## AlB3N4 (Pm), neutral Al vacancy, supercell size: 32 atoms
DFT (LDA) results
remark: doubtful: the moment doesn't fit the electron count, so bands are partly filled on this k-mesh
theoretical max. energy gap near E_F: 2.590 eV
theoretical energy separation between the highest filled and lowest empty states: 0.000 eV

## Mg2PCl (P-6m2), O substitutional on Cl, 1 in every 8 substituted
DFT (LDA) results
theoretical max. energy gap near E_F: 1.219 eV
theoretical energy separation between the highest filled and lowest empty states: 0.000 eV

## Ge4STe3 (Pm), neutral Ge vacancy (next to 1 S and 5 Te), 32-atom cell
DFT (r2SCAN) results
theoretical max. energy gap near E_F: 0.306 eV
theoretical energy separation between the highest filled and lowest empty states: 0.000 eV

## Cd2As3I (C2/c), S substitutional on I, 1 in every 6 substituted
DFT-PBEsol results
theoretical max. energy gap near E_F: 0.697 eV
theoretical energy separation between the highest filled and lowest empty states: 0.000 eV